Q: What does PBEsol give for orthorhombic Sr2Sc4S5O3 (Amm2, orthorhombic)?
A: The ΔE_f is -2.45 eV/atom.

Q: What does MS1 give for monoclinic Sn4Ge4Se5Te3 (Pm, monoclinic) (remark: doubtful: it includes the strain energy of another functional's geometry)?
A: The ΔE_f is -0.18 eV/atom.

Task: estimate the HSE06 result for Ti3Rh2Pd (P4/mmm) (remark: doubtful: it includes the strain energy of another functional's geometry).
Answer: ΔE_f -0.78 eV/atom

Q: What does LDA give for orthorhombic Mg4Ce2PtCu (Amm2, orthorhombic)?
A: The ΔE_f is -0.28 eV/atom.

Task: estimate the PBEsol result for cubic Ti4Ni3PtGe4 (P-43m, cubic).
Answer: ΔE_f -0.77 eV/atom

Task: estimate the HSE06 result for tetragonal In2S3 (I41/amd, tetragonal) (remark: doubtful: it includes the strain energy of another functional's geometry).
Answer: ΔE_f -0.68 eV/atom
Measurements on it find a formation enthalpy of -82.8 kcal/mol (Knudsen mass spectrometry).

Q: What does HSE06 give for monoclinic Ba4PoI4 (C2/m, monoclinic) (remark: doubtful: it includes the strain energy of another functional's geometry)?
A: The ΔE_f is -1.78 eV/atom.

Q: What does HSE06 give for Cu2AgTaSSe3 (Cm) (remark: doubtful: it includes the strain energy of another functional's geometry)?
A: The ΔE_f is -0.65 eV/atom.

Q: What does PET-OMat-S (machine-learned potential) give for MnAgAl2 (P4/mmm)?
A: The ΔE_f is -0.19 eV/atom.

Q: What does PET-OMAD-S (machine-learned potential) give for PbSn3Se4 (Cmmm)?
A: The ΔE_f is -0.46 eV/atom.

Task: estimate the vdW-DF2 result for orthorhombic Mg4SnTe5 (Imm2, orthorhombic) (remark: doubtful: it includes the strain energy of another functional's geometry).
Answer: ΔE_f -0.82 eV/atom

Q: What does LDA give for tetragonal Ba2Ca2SbBiS (I4mm, tetragonal)?
A: The ΔE_f is -1.43 eV/atom.

Q: What does PBEsol give for trigonal Ti3TaIn2C2 (P3m1, trigonal)?
A: The ΔE_f is -0.71 eV/atom.

Q: What does optB86b-vdW give for hexagonal TiAg2 (P6/mmm, hexagonal) (remark: doubtful: it includes the strain energy of another functional's geometry)?
A: The ΔE_f is 0.06 eV/atom.

Task: estimate the optB86b-vdW result for cubic CuAuSn (F-43m, cubic) (remark: doubtful: it includes the strain energy of another functional's geometry).
Answer: ΔE_f -0.05 eV/atom

Q: What does r²SCAN-L give for Sb2AsTeS (C2/m) (remark: doubtful: it includes the strain energy of another functional's geometry)?
A: The ΔE_f is -0.13 eV/atom.

Q: What does r²SCAN+D3(BJ) give for a sheet of TiSnSSe3 (Cm) (1 layer)?
A: The ΔE_f is -0.78 eV/atom.

Q: What does PBEsol give for orthorhombic VNb2TaO8 (Imm2, orthorhombic) (remark: not the ground state; doubtful)?
A: The ΔE_f is -2.61 eV/atom.

Q: What does HSE06 give for monoclinic SrCaRu4Ga10 (C2/m, monoclinic)?
A: The ΔE_f is -0.39 eV/atom.

Q: What does PBEsol give for ScZr4In (Cmmm)?
A: The ΔE_f is -0.19 eV/atom.

Q: What does LDA give for CdZn2HgSe3Te (Cm) (remark: doubtful: it includes the strain energy of another functional's geometry)?
A: The ΔE_f is -0.42 eV/atom.

Task: estimate the MACE-MPA-0 (machine-learned potential) result for TaNb3Ni2Si4 (Cm).
Answer: ΔE_f -0.69 eV/atom

Task: estimate the HSE06 result for monoclinic Mg2Ni10As3P (C2, monoclinic).
Answer: ΔE_f -0.34 eV/atom

Q: What does vdW-DF-cx give for tetragonal La2Pt3AgSi4 (P-4m2, tetragonal)?
A: The ΔE_f is -0.99 eV/atom.

Task: estimate the PET-MAD-S 1.6 (machine-learned potential) result for hexagonal Ru7Ir3 (P-6m2, hexagonal).
Answer: ΔE_f -0.01 eV/atom

Q: What does SOGGA give for hexagonal Ta4AuSiC2 (P-6m2, hexagonal) (remark: doubtful: it includes the strain energy of another functional's geometry)?
A: The ΔE_f is -0.55 eV/atom.

Q: What does SCAN give for Sr4BiP2 (I-42d) (remark: doubtful: it includes the strain energy of another functional's geometry)?
A: The ΔE_f is -1.10 eV/atom.

Task: estimate the HSE06 result for ZrSSe (Pnma).
Answer: ΔE_f -1.56 eV/atom

Q: What does r²SCAN+SOC give for Zr4ZnIn (C2/m) (remark: doubtful: it includes the strain energy of another functional's geometry)?
A: The ΔE_f is -0.23 eV/atom.

Q: What does HSE06+D3(BJ) give for monoclinic BiSbSSe2 (P2/m, monoclinic)?
A: The ΔE_f is -0.37 eV/atom.

Q: What does SevenNet-l3i5 (machine-learned potential) give for tetragonal Hf2Pt12AlGa (I4/mmm, tetragonal)?
A: The ΔE_f is -0.85 eV/atom.

Task: estimate the SCAN result for monoclinic MgAgInSeS2 (Cm, monoclinic) (remark: doubtful: it includes the strain energy of another functional's geometry).
Answer: ΔE_f -0.86 eV/atom